Computed values

## AgCuCoSn (space group F-43m), at 2.5 GPa
WC results
density of states within about 0.2 eV of the Fermi level: 0.692 states/eV per atom
mean Fermi velocity: 4.667 10⁵ m/s
spin polarisation near the Fermi level: -24.04 %

## zinc-blende GaSb (space group F$\bar{4}$3m)
DFT (PBE) results
density: 5.293 g/cm³
mean distance to the nearest neighbour: 2.692 Å
lattice constant a: 6.217 Å
mean distance from the Sb site to its 4 nearest neighbours: 2.692 Å
expt.: density = 5.619 g/cm³ (sphalerite), a = 6.094 Å (cubic, 298 K)

## SnTi$_{2}$SiO$_{8}$ (space group Pmmm)
DFT (PBE) results
electron effective mass: 0.80 electron masses

## InCuO (space group C2/c), at 5 GPa
DFT (PBEsol) results
remark: doubtful: the average over energy may be far from the value at the Fermi level itself, and can even change the other way
density of states within about 0.4 eV of the Fermi level: 0.205 states/eV per atom

## TiZrHf$_{2}$O$_{8}$ (space group C222), (001)-plane biaxial strain: +2.4%
DFT (PBEsol) results
calculated band gap: 3.02 eV

## Mn$_{4}$Pd$_{3}$Pt$_{2}$Fe$_{3}$ (space group P2/m)
PET-OMat-S (machine-learned potential) results
remark: not the ground state
formation energy: -0.09 eV per atom

## VCaBaO$_{4}$ (space group I4mm)
PET-OMat-S (machine-learned potential) results
remark: without LO-TO splitting
highest zone-center phonon: 605 cm⁻¹

## PHF$_{2}$ (space group P2$_{1}$2$_{1}$2$_{1}$), at 6 GPa
HSE06@PBE results
calculated band gap: 3.22 eV